Simulation summary

compound & system & theory & remark & minimum pseudocubic lattice parameter [Å] & median of the three pseudocubic lattice parameters [Å] & max(a_pc, b_pc, c_pc) [Å] \\
\hline
non-polar orthorhombic (Pbcn) ZrO2 with S on 6.25% of the anion sites & relaxed lattice, Zr₃₂O₆₀S₄ simulation cell & r²SCAN+rVV10 & not checked against measurements & 5.091 & 5.251 & 5.643 \\